According to r²SCAN + T-matrix and Boltzmann transport, N in an interstitial position in gallium monoarsenide (GaAs) (q = -1, defect density 1×10²⁰ cm⁻³, without phonon-carrier scattering) (remark: this method missed its lab check on dopants that give free carriers; the defect's scattering is probably a little low; rough, as an atom is too loosely held to be harmonic) has a LTC at room temperature with a 20 nm boundary MFP of 5.27 W/(m·K), a LTC at room temperature with a 100 nm boundary MFP of 9.32 W/(m·K) and a LTC at room temperature with a 1000 nm boundary MFP of 13.4 W/(m·K).
At the HSE06 (partly with r²SCAN force constants) + T-matrix and Boltzmann transport level, F at the C position in 4H-carborundum in P63mc (4H polytype, hexagonal (h) C site, neutral, 1 unpaired electron, F relaxed off the site, 1e20 defects/cm³, averaged over directions) (remark: the same calculation in r2SCAN missed its lab check; leaves out scattering by the defect's spin or reorientation; may not be converged in the phonon mesh; from a small supercell, whose images affect the defect strongly; rough, as a distortion around the defect is nearly unstable) shows a phonon thermal conductivity at room temperature with the defect's mass mismatch but unchanged force constants of 456 W/(m·K) and a phonon thermal conductivity at room temperature with defect-induced force-constant changes but no mass difference of 164 W/(m·K).
According to PBEsol (partly with r²SCAN force constants) + T-matrix and Boltzmann transport, Fe in an interstitial position in zinc-blende Ge0.5Si0.5 in F-43m (ordered supercell, q = 0, 2 unpaired spins) (remark: the same calculation in r2SCAN missed its lab check; leaves out scattering by the defect's spin or reorientation; from a small supercell, whose images affect the defect strongly; the real, disordered material conducts heat much less well) has a κ_lat(300 K) at a defect concentration of 1×10¹⁷ cm⁻³ of 109 W/(m·K), a lattice component of the thermal conductivity at room temperature with 1 × 10¹⁸ defects per cm³ of 108 W/(m·K), a κ_L at room temperature with 1 × 10¹⁹ defects/cm³ of 99.5 W/(m·K), a k_ph (300 K, defect conc. 1e20 cm⁻³) of 64.5 W/(m·K) and a κ_lat(300 K) at a defect concentration of 1×10²¹ cm⁻³ of 26.5 W/(m·K).
According to r²SCAN + T-matrix and Boltzmann transport, Mg in an interstitial position in c-boron monophosphide (q = +2, defect density 1×10²⁰ cm⁻³, without phonon-carrier scattering) (remark: this method missed its lab check on dopants that give free carriers) has a lattice thermal conductivity at room temperature with defect scattering from force-constant changes only (defect mass neglected) of 291 W/(m·K).